r2SCAN predicts that RuGa2Al6 (space group P-62m, no. 189) has a near-Fermi-level density of states (DOS, window half-width ≈ 0.2 eV) of 0.244 states/eV per atom.
HSE06 gives CoPdAgIn (space group Pmmm, no. 47) (keeping the PtPdAgIn lattice) (remark: without LO-TO splitting) a maximum zone-center phonon frequency (no LO-TO splitting) of 189 cm-1.
HSE06 gives ZrCuSi2 (space group P4/nmm) a near-Fermi-level density of states (DOS, window half-width ≈ 0.2 eV) of 0.332 states/eV per atom.
GFN1-xTB (tight binding) gives In6AlP7 (space group I-4m2, no. 119) an atomic volume of 25.7 Å³/atom.
HSE06 predicts that brownmillerite-type dicalcium aluminate (remark: doubtful: it includes the strain energy of another functional's geometry) has a heat of formation of -3.13 eV/atom. In the lab, Ca2Al2O5 (phase not stated) shows a formation enthalpy of -704 kcal/mol (298 K).
rVV10 predicts that Sb4Se3 (space group R-3m, no. 166) (+1% uniaxial deformation along [1-100]) has an atomic volume of 29.7 Å³/atom.
LDA gives Ca2Hg2SiGe (space group P-6m2, no. 187) an atomic volume of 22.1 Å³/atom.
HSEsol predicts that NiGaP (space group F-43m) has a near-Fermi-level density of states (DOS, window half-width ≈ 0.2 eV) of 0.213 states/eV per atom and an average electron speed at the Fermi level of 7.914 10⁵ m/s.